r2SCAN+SOC run on N4SSr8 in #216 finished: electronic band gap at the r2SCAN+SOC level = 0.82 eV
r2SCAN run on HfPtSc in #62 finished: lightness in the CIE L*a*b* color space = 73, color coordinate a* = 0.00, b* = 6, C* = 6
r2SCAN run on AsGe2Hg2P3 in #5 finished: Hg 5d orbital occupancy per atom = 9.9, DOS-weighted average of E − E_VBM over occupied Hg 5d states = -7.33 eV, Ge 4s orbital occupancy per atom = 1.3, DOS-weighted average of E − E_VBM over occupied Ge 4s states = -10.12 eV, Ge 4p orbital occupancy per atom = 2.4, As 4s orbital occupancy per atom = 1.7
r2SCAN+U shifted to the HSE06 gap run on FeO6Ra2Sb in #225 finished: RI (long-wavelength limit) = 2.15, ion-clamped dielectric constant = 4.61, refractive index at a wavelength of 589 nm = 2.24, V-number = 15, lowest photon energy with direct absorption coefficient α_dir ≥ 1 μm⁻¹ = 3.45 eV, calculated excess of the optical onset over the energy gap = 0.25 eV